adsorbed Ir cluster of size n = 3 on W(110), most stable configuration found, no reaction with the surface; r2SCAN+rVV10 (remark: this method missed its lab check); binding energy per atom against isolated adatoms (positive if bound) 0.12 eV; energy to detach one atom as an isolated adatom 0.35 eV; energy per atom relative to the bulk metal -0.30 eV; binding energy per atom against free atoms (positive if bound) 7.88 eV
5-atom Cu cluster on bare bixbyite In2O3(111), most stable configuration found, no reaction with the surface; DFT (PBEsol) (remark: the same calculation in r2SCAN+rVV10 missed its lab check); binding energy per atom against isolated adatoms (positive if bound) 0.00 eV; energy to detach one atom as an isolated adatom -0.16 eV; energy per atom relative to the bulk metal 1.05 eV; binding energy per atom against free atoms (positive if bound) 3.03 eV
tungsten cluster (6 atoms) on α-phase Al2O3(0001) (fluorinated, 15.3 μ-F per nm²), most stable configuration found, no reaction with the surface; rev-vdW-DF2 (remark: the same calculation in r2SCAN+rVV10 missed its lab check; rests on an intact structure that is metastable against reacting with the surface); binding energy per atom against isolated adatoms (positive if bound) 4.85 eV; energy to detach one atom as an isolated adatom 6.29 eV; energy per atom relative to the bulk metal 3.73 eV; binding energy per atom against free atoms (positive if bound) 5.00 eV; energy to split into adsorbed clusters of 4 and 2 atoms 7.61 eV; energy to split into adsorbed clusters of 3 and 3 atoms 7.73 eV
a 3-atom Mn cluster on monolayer WS2, lowest form found, unreacted with the surface; DFT (PBEsol) (remark: the same calculation in r2SCAN+rVV10 missed its lab check; its magnetic state differs between methods); binding energy per atom against isolated adatoms (positive if bound) 1.00 eV; binding energy per atom against free atoms (positive if bound) 2.02 eV
a 6-atom Mn cluster on bare TiN(111), ending in Ti, lowest form found, unreacted with the surface; DFT (PBEsol) (remark: the same calculation in r2SCAN+rVV10 missed its lab check; a larger cell may hold a lower, longer shape; the slab's magnetism may be an artefact); binding energy per atom against isolated adatoms (positive if bound) 0.48 eV; energy to detach one atom as an isolated adatom 0.84 eV; binding energy per atom against free atoms (positive if bound) 3.94 eV; energy to split into adsorbed clusters of 4 and 2 atoms 1.10 eV; energy to split into adsorbed clusters of 3 and 3 atoms 0.74 eV
Cu_n (n = 3) on an α-cristobalite SiO2(101) slab carrying 4.9 surface Si-CH3 units per nm², most stable configuration found, no reaction with the surface; rev-vdW-DF2 (remark: the same calculation in r2SCAN+rVV10 missed its lab check); binding energy per atom against isolated adatoms (positive if bound) 1.26 eV; energy to detach one atom as an isolated adatom 1.34 eV; energy per atom relative to the bulk metal 2.08 eV; binding energy per atom against free atoms (positive if bound) 1.52 eV
Fe_6 cluster on monolayer MoS2, most stable configuration found, no reaction with the surface; r2SCAN+rVV10 (remark: this method missed its lab check); binding energy per atom against isolated adatoms (positive if bound) 0.90 eV; energy per atom relative to the bulk metal 1.92 eV; binding energy per atom against free atoms (positive if bound) 2.97 eV
cluster of 2 Ru atoms on a 1L h-BN sheet, most stable configuration found, no reaction with the surface; HSE06+D3(BJ)//r2SCAN+rVV10 (remark: the same calculation in r2SCAN+rVV10 missed its lab check); binding energy per atom against isolated adatoms (positive if bound) 0.72 eV; energy to detach one atom as an isolated adatom 1.45 eV; binding energy per atom against free atoms (positive if bound) 1.49 eV
3-atom Mg nucleus on H-terminated Si(111) (1 H per top Si), most stable configuration found, no reaction with the surface; rev-vdW-DF2 (remark: the same calculation in r2SCAN+rVV10 missed its lab check); binding energy per atom against isolated adatoms (positive if bound) 0.16 eV; energy to detach one atom as an isolated adatom 0.38 eV; energy per atom relative to the bulk metal 1.07 eV; binding energy per atom against free atoms (positive if bound) 0.31 eV
2-atom tantalum cluster on oxygen-covered Ru(0001) (1/4 monolayer, hcp hollows, 2×2), putative ground state, reactive adsorption included; DFT (PBEsol) (remark: the same calculation in r2SCAN+rVV10 missed its lab check; it reacts with the surface, and a lower structure may well be missing); binding energy per atom against isolated adatoms (positive if bound) 1.15 eV; energy per atom relative to the bulk metal -1.33 eV; binding energy per atom against free atoms (positive if bound) 10.26 eV
a 6-atom Al cluster on Cu(111), lowest form found, unreacted with the surface; r2SCAN+rVV10 (remark: this method missed its lab check; a larger cell may hold a lower, longer shape); binding energy per atom against isolated adatoms (positive if bound) 0.51 eV; energy to detach one atom as an isolated adatom 0.82 eV; energy per atom relative to the bulk metal -0.10 eV; binding energy per atom against free atoms (positive if bound) 3.84 eV; energy to split into adsorbed clusters of 4 and 2 atoms 1.41 eV; energy to split into adsorbed clusters of 3 and 3 atoms 1.43 eV
a 2-atom Ir cluster on chlorinated monoclinic HfO2(-111), with 2.3 terminal Cl and 6.9 bridging Cl per nm², lowest form found, including any reaction with the surface; rev-vdW-DF2 (remark: the same calculation in r2SCAN+rVV10 missed its lab check; may include a change of the surface itself; it reacts with the surface, and a lower structure may well be missing); binding energy per atom against isolated adatoms (positive if bound) 0.63 eV; energy per atom relative to the bulk metal 2.76 eV; binding energy per atom against free atoms (positive if bound) 4.94 eV
adsorbed platinum cluster of 2 atoms on clean MgO(100), most stable configuration found, no reaction with the surface; HSE06+D3(BJ)//r2SCAN+rVV10 (remark: the same calculation in r2SCAN+rVV10 missed its lab check); binding energy per atom against isolated adatoms (positive if bound) 0.31 eV; energy to detach one atom as an isolated adatom 0.62 eV; binding energy per atom against free atoms (positive if bound) 2.90 eV
a 5-atom Cu cluster on Ta(110), lowest form found, unreacted with the surface; r2SCAN+rVV10 (remark: this method missed its lab check); binding energy per atom against isolated adatoms (positive if bound) 0.10 eV; energy to detach one atom as an isolated adatom 0.12 eV; energy per atom relative to the bulk metal -0.06 eV; binding energy per atom against free atoms (positive if bound) 4.20 eV; energy to split into adsorbed clusters of 3 and 2 atoms 0.16 eV
5-atom platinum cluster on the bare (0001) face of β-Si3N4, most stable configuration found, no reaction with the surface; rev-vdW-DF2 (remark: the same calculation in r2SCAN+rVV10 missed its lab check; the surface is metastable, as it has a lower form); binding energy per atom against isolated adatoms (positive if bound) -0.01 eV; energy to detach one atom as an isolated adatom -0.22 eV; energy per atom relative to the bulk metal 0.38 eV; energy to split into adsorbed clusters of 3 and 2 atoms -1.00 eV
4-atom cobalt cluster on the bare (001) face of β-Mo2N, most stable configuration found, no reaction with the surface; DFT (PBEsol) (remark: the same calculation in r2SCAN+rVV10 missed its lab check; rests on an intact structure that is metastable against reacting with the surface); binding energy per atom against isolated adatoms (positive if bound) 0.25 eV; energy to detach one atom as an isolated adatom 0.36 eV; energy per atom relative to the bulk metal 0.85 eV; binding energy per atom against free atoms (positive if bound) 4.97 eV; energy to split into adsorbed clusters of 2 and 2 atoms 0.89 eV
a 5-atom W cluster on Ag(111), lowest form found, unreacted with the surface; r2SCAN+rVV10 (remark: this method missed its lab check; rests on an intact structure that is metastable against reacting with the surface); binding energy per atom against isolated adatoms (positive if bound) 2.92 eV; energy to detach one atom as an isolated adatom 4.07 eV; energy per atom relative to the bulk metal 3.08 eV; binding energy per atom against free atoms (positive if bound) 5.27 eV; energy to split into adsorbed clusters of 3 and 2 atoms 4.26 eV
adsorbed copper cluster of 4 atoms on clean GaAs(110), most stable configuration found, no reaction with the surface; r2SCAN+rVV10 (remark: this method missed its lab check; an atom lies within the surface; rests on an intact structure that is metastable against reacting with the surface); binding energy per atom against isolated adatoms (positive if bound) 0.68 eV; energy to detach one atom as an isolated adatom 1.22 eV; energy per atom relative to the bulk metal 0.98 eV; binding energy per atom against free atoms (positive if bound) 3.15 eV; energy to split into adsorbed clusters of 2 and 2 atoms 0.46 eV
Ni_3 on clean distorted-cubic TaN(100), most stable configuration found, no reaction with the surface; RPBE (remark: the same calculation in r2SCAN+rVV10 missed its lab check; a soft, vacancy-free slab, unlike the real crystal); binding energy per atom against isolated adatoms (positive if bound) 0.44 eV; energy to detach one atom as an isolated adatom 0.68 eV; energy per atom relative to the bulk metal 0.97 eV; binding energy per atom against free atoms (positive if bound) 3.17 eV
a 3-atom Ta cluster on bare GaN(10-10), lowest form found, unreacted with the surface; r2SCAN+rVV10 (remark: this method missed its lab check; rests on an intact structure that is metastable against reacting with the surface; the flat form isn't level); binding energy per atom against isolated adatoms (positive if bound) 0.08 eV; energy to detach one atom as an isolated adatom 0.78 eV; energy per atom relative to the bulk metal 2.11 eV; binding energy per atom against free atoms (positive if bound) 6.20 eV
a 2-atom Ru cluster on monolayer WSe2, lowest form found, unreacted with the surface; DFT (PBEsol) (remark: the same calculation in r2SCAN+rVV10 missed its lab check; rests on an intact structure that is metastable against reacting with the surface; a cluster changed between flat and heaped in this method; the flat form isn't level); binding energy per atom against isolated adatoms (positive if bound) 0.29 eV; energy to detach one atom as an isolated adatom 0.58 eV; energy per atom relative to the bulk metal 4.41 eV; binding energy per atom against free atoms (positive if bound) 3.36 eV
adsorbed Pt cluster of size n = 2 on Ir(111), most stable configuration found, no reaction with the surface; r2SCAN+rVV10 (remark: this method missed its lab check); binding energy per atom against isolated adatoms (positive if bound) 0.15 eV; energy to detach one atom as an isolated adatom 0.31 eV; energy per atom relative to the bulk metal 0.79 eV; binding energy per atom against free atoms (positive if bound) 5.32 eV
Pt_3 on bare Ge(100)-p(2×2) with tilted (buckled) dimers, putative ground state, reactive adsorption included; rev-vdW-DF2 (remark: the same calculation in r2SCAN+rVV10 missed its lab check; an atom lies within the surface; it reacts with the surface, and a lower structure may well be missing); binding energy per atom against isolated adatoms (positive if bound) 0.75 eV; energy per atom relative to the bulk metal 0.03 eV
Co_2 cluster on monolayer MoSe2, most stable configuration found, no reaction with the surface; DFT (PBEsol) (remark: the same calculation in r2SCAN+rVV10 missed its lab check; an atom lies within the surface; rests on an intact structure that is metastable against reacting with the surface; the flat form isn't level); binding energy per atom against isolated adatoms (positive if bound) 0.33 eV; energy to detach one atom as an isolated adatom 0.66 eV; energy per atom relative to the bulk metal 2.55 eV; binding energy per atom against free atoms (positive if bound) 3.27 eV